Computed values

| Compound | Symmetry | System | Theory | Remark | Result | experiment |
|---|---|---|---|---|---|---|
| CdHg3Se2Te2 | R3m | at 2 GPa | HSE06 | - | calculated electronic band gap 0.00 eV | - |
| Mn3CoPd2 | P4/mmm | - | PBEsol | - | electronic DOS in a window of about ±0.2 eV centered on the Fermi energy 0.589 states/eV per atom; spin polarization near E_F 9.56 %; largest local spin magnetic moment μ_spin 3.852 Bohr magnetons; E_MCA (positive: easy axis, negative: easy plane) 0.046 meV/atom; magneto-crystalline anisotropy energy (MAE) per volume (positive values favour an easy axis) 0.555 MJ/m³; local orbital moment on the most magnetic species 0.008 Bohr magnetons | - |
| PuRh2 | Fd-3m | - | PET-OMat-S (machine-learned potential) | - | ΔE_f -0.50 eV per atom | formation enthalpy = -180 kJ/mol, or -0.62 eV/atom (298 K, Knudsen effusion mass spectrometry) |
| MnFeSn₂ | P4/mmm | - | LDA | not the ground state | calculated electronic band gap 0.00 eV | - |